Simulation summary

Nb7B4C4 in Immm was studied in r²SCAN, where its elongation of the Wulff polyhedron equals 1.02, its degree of flatness of the equilibrium particle shape equals 1.41, its proportion of the equilibrium particle surface occupied by the dominant facet type equals 62 %, its Wulff-averaged surface energy equals 1.959 J/m^2, its 5 nm particle formation energy equals -0.561 eV/atom and its Wulff shape sphericity Ψ equals 0.83.
a KMgAsO4(100) slab in P21 was studied in r²SCAN, where its VBM depth below vacuum equals 6.3 eV.
a CuInGeS4(110) slab in I-4 was studied in r²SCAN, where its surface energy per unit area equals 0.6 J/m^2.
Within the study of adsorption in the RPA (on RPBE's orbitals and structures), a Cu3Au-type Pt3Sn(111) slab is found to have a RPA energy of atop CO relative to its most stable non-atop site of -0.06 eV and a random-phase approximation (RPA) energy of atop-bound H minus that at its lowest-energy alternative site of 0.22 eV.
AgCu2SbS4 in I-42m was studied in HSE, where its V/N equals 21 Å^3/atom.
LiAlO2 in I41/amd was studied in G₀W₀@r²SCAN, before the exciton, where its calculated E_g (G0W0, no excitonic correction) equals 9.74 eV.
Within GGA-PBEsol, CaHf15Si16 in Cm is found to have a mass density of 9.72 g cm⁻³, an energy above the convex hull of competing phases of 33 meV per atom and an electronic density of states at the Fermi level N(E_F) of 0.30 per eV per atom.
Within r²SCAN, the (10-1) surface of MgZr5N6 in C2/m is found to have a surface energy per unit area of 1.5 J/m^2.